First-principles data

monoclinic ZrSiAs₂ (Pm) / DFT (r2SCAN) / n(Zr 4d) per atom summed over filled states: 3.1 / occupied Zr 4d band center relative to the Fermi level: -3.14 eV / n(Si 3p) per atom summed over filled states: 2.5 / n(As 4s) per atom summed over filled states: 1.6 / occupied As 4s band center relative to the Fermi level: -11.44 eV / n(As 4p) per atom summed over filled states: 3.6
monoclinic La₆P₂Te₃S (C2/m) / hybrid DFT (HSE06) / calculated fundamental gap including spin–orbit effects: 0.00 eV
tetragonal KSb₄F₁₃ (I4̄) / DFT (r2SCAN) / d_NN(Sb–F): 1.95 angstrom / d_NN(K–F): 2.67 angstrom
orthorhombic CrMnP₂ (Pmc2₁) / DFT (r2SCAN) / atomic volume: 14.0 Å^3/atom
GaIBr (P1) / r2SCAN+rVV10 / average Bader charge of Ga: 0.87 e / average Bader charge of I: -0.36 e / average Bader charge of Br: -0.51 e
trigonal V₇S₈ (P3₁21) / DFT (r2SCAN) / saturation magnetization: 0.048 T
tetragonal ScAg₂Bi (P4/mmm) / DFT (r2SCAN) / density of states at the Fermi level with spin-orbit coupling: 0.28 per eV per atom
monoclinic Tl₂PaBr₄Cl₂ (C2/m) / r2SCAN+rVV10 / saturation magnetization: 0.040 T
Sc2Pd3Si2 (Pbam) / DFT (r2SCAN) / real part of the dielectric function at 633 nm: 0.80 / imaginary part of the dielectric constant at a wavelength of 633 nm: 20
BaZn(SeO3)2 (P21/c) / DFT (r2SCAN) / EFG V_zz (Ba): 6.97 ×10²¹ V/m² / η_Q(Ba): 0.91 / magnitude of C_Q(Ba): 39.7 MHz / highest-frequency Ba NQR line: 22.4 MHz / EFG V_zz (Zn): 5.07 ×10²¹ V/m² / η_Q(Zn): 0.35
tetragonal Mn₇PtN₂ (P4/mmm) / DFT (r2SCAN) / average volume of manganese atoms by Bader partitioning: 12.0 Å^3 / average volume of platinum atoms by Bader partitioning: 22.9 Å^3 / average volume of nitrogen atoms by Bader partitioning: 9.7 Å^3
tetragonal MgIn₂Te₄ (I4̄2m) / r2SCAN+rVV10 shifted to the HSE06 gap / ordinary index n_o at 589 nm (E ⊥ c): 3.17 / refractive index for 589 nm light polarised parallel to the c-axis: 3.32
tetragonal Cs₃HF₂ (I4/mmm) / r2SCAN with spin–orbit coupling / valence-band spin-splitting energy: 0.00 meV / coefficient α of the SOC-induced valence-band spin splitting: 0.00 eV Å / SOC-induced conduction-band spin splitting: 0.00 meV / conduction band spin splitting parameter α_c: 0.00 eV Å
cubic Ba₂IrO₆ (Fm3̄m) / DFT (r2SCAN) / logarithmic derivative of the magnetic moment with respect to volume: 1.39 / bulk modulus B: 63.8 GPa
tetragonal KSbF₆ (P4₂/mcm) / DFT (r2SCAN) / D_calc: 3.44 g/cc; vs experimental value: KSbF6 (cubic, Ia-3): density 3.457 g/cm³
ZrAu4In (Cmmm) / DFT (r2SCAN) / density of states at the Fermi level with spin-orbit coupling: 0.17 per eV per atom